Computed values

Task: estimate the DFT (r2SCAN) result for Mn3Pd7 (C2/m).
Answer: crystallographic density D_x 10.15 g/cm^3, energy relative to competing phases 8 meV atom⁻¹, cohesive energy E_c 4.25 eV atom⁻¹ and total DOS at the Fermi energy 0.52 per eV per atom

Task: estimate the DFT (r2SCAN) result for K3BrCl2 (P-3m1).
Answer: crystallographic density D_x 2.27 g/cm^3, energy relative to competing phases 3 meV atom⁻¹ and cohesive energy E_c 3.23 eV atom⁻¹

Task: estimate the DFT (r2SCAN) result for Ba3Si4P6 (P21/m, #11).
Answer: crystallographic density D_x 3.72 g/cm^3, energy relative to competing phases -2 meV atom⁻¹ and cohesive energy E_c 4.29 eV atom⁻¹

Task: estimate the DFT (r2SCAN) result for ordered Zr0.25Ti0.75N (R-3m, #166).
Answer: crystallographic density D_x 5.97 g/cm^3, cohesive energy E_c 6.76 eV atom⁻¹ and total DOS at the Fermi energy 0.399 per eV per atom

Q: What does optB86b-vdW give for BiSbTe2 (P3m1, #156)?
A: The crystallographic density D_x is 7.13 g/cm^3, the energy relative to competing phases is 46 meV atom⁻¹ and the total DOS at the Fermi energy is 0.01 per eV per atom.

Q: What does DFT (r2SCAN) give for GaV5C2 (Amm2, #38)?
A: The crystallographic density D_x is 6.13 g/cm^3, the energy relative to competing phases is 90 meV atom⁻¹, the cohesive energy E_c is 5.62 eV atom⁻¹ and the total DOS at the Fermi energy is 0.61 per eV per atom.

Q: What does r2SCAN+rVV10 give for antiperovskite Yb3SnO (Pm-3m)?
A: The crystallographic density D_x is 10.26 g/cm^3, the energy relative to competing phases is -70 meV atom⁻¹, the cohesive energy E_c is 4.44 eV atom⁻¹ and the total DOS at the Fermi energy is 0.44 per eV per atom.

Q: What does r2SCAN+rVV10 give for TmNiI (P-3m1)?
A: The crystallographic density D_x is 7.66 g/cm^3, the energy relative to competing phases is 13 meV atom⁻¹ and the total DOS at the Fermi energy is 0.60 per eV per atom.

Q: What does DFT (r2SCAN) give for Ruddlesden-Popper Mn2Sr3O7?
A: The crystallographic density D_x is 5.59 g/cm^3, the energy relative to competing phases is 13 meV atom⁻¹ and the cohesive energy E_c is 5.35 eV atom⁻¹.

Q: What does r2SCAN+rVV10 give for 1T-NbTe2?
A: The crystallographic density D_x is 7.05 g/cm^3, the energy relative to competing phases is 33 meV atom⁻¹, the cohesive energy E_c is 4.40 eV atom⁻¹ and the total DOS at the Fermi energy is 0.58 per eV per atom.
Experiment gives NbTe2 (hexagonal) a density of 7.62 g/cm³.

Q: What does r2SCAN+rVV10 give for Si4Te3Se (P2/c)?
A: The crystallographic density D_x is 5.01 g/cm^3, the energy relative to competing phases is 384 meV atom⁻¹, the cohesive energy E_c is 3.46 eV atom⁻¹ and the total DOS at the Fermi energy is 0.05 per eV per atom.

Q: What does DFT (r2SCAN) give for Al2Cd3Se6 (R3, #146)?
A: The crystallographic density D_x is 4.71 g/cm^3, the energy relative to competing phases is 43 meV atom⁻¹ and the cohesive energy E_c is 3.18 eV atom⁻¹.